HfNbO₄ (hafnium niobium oxide) in P4̄m2 by PBE (remark: doubtful: it includes the strain energy of another functional's geometry) → ΔE<sub>f</sub> -2.8 eV atom⁻¹
Sc3Fe2O7 in Cm by PBE+U → ΔE<sub>f</sub> -2.9 eV atom⁻¹